First-principles data

- monolayer PtSe2 on PdBi2: r2SCAN+rVV10 with HSE06 band edges (remark: this method failed a lab check: a barrier's change between two contacts, against spectra) barrier height ΦBn 0.569 eV, barrier height ΦBp 1.17 eV
- NiAs(10-10) on InI(010): r2SCAN+rVV10 with HSE06 band edges (remark: this method failed a lab check: a barrier's change between two metals on one substrate) barrier height ΦBn 1.06 eV, barrier height ΦBp 0.355 eV
- Ti5Si3(0001) on tetragonal HfO2(101): r2SCAN+rVV10 with HSE06 band edges (remark: this method failed a lab check: a barrier's change between two metals on one substrate) barrier height ΦBn 1.42 eV, barrier height ΦBp 4.88 eV
- LiPd(0001) on K3Sb(0001): r2SCAN+rVV10 with HSE06 band edges (remark: this method failed a lab check: a barrier's change between two metals on one substrate) barrier height ΦBn 0.563 eV, barrier height ΦBp 0.305 eV
- Na(100) on KCl(100): r2SCAN+rVV10 with HSE06 band edges (remark: this method failed a lab check: a barrier's change between two metals on one substrate) barrier height ΦBn 0.983 eV, barrier height ΦBp 5.61 eV
- Bi(01-12) on PrOBr(001): r2SCAN+rVV10 with HSE06 band edges (remark: this method failed a lab check: a barrier's change between two metals on one substrate; 4f levels left out) barrier height ΦBn 1.64 eV, barrier height ΦBp 3.74 eV
- Fm-3m Ir(111) on P3121 GeO2(10-10), fit 2: r2SCAN+rVV10 with HSE06 band edges (remark: this method failed a lab check: a barrier's change between two metals on one substrate) barrier height ΦBn 1.94 eV, barrier height ΦBp 3.49 eV
- 1L ZrS3 in contact with Mo(111): r2SCAN+rVV10 with HSE06 band edges (remark: the sheet didn't stay whole; this method failed a lab check: a barrier's change between two contacts, against spectra) barrier height ΦBn 0.0552 eV, barrier height ΦBp 1.97 eV